Calculations on the reaction Zn* + 2 F* + 2 iPrOH(g) → Zn vacancy + Zn(OiPr)2(g) + 2 HF(g) at a top Zn atom (originally bonded to 4 F and 1 O) on fluorine-passivated wurtzite ZnO(10-10) with 11.9 fluorine atoms per nm² (cell area 1.34 nm²) with ωB97M-V//r²SCAN+rVV10 (remark: r2SCAN+rVV10 missed its lab check on which materials etch; the surface is metastable, as it has a lower form) yield an overall reaction energy per atom removed of 3.35 eV.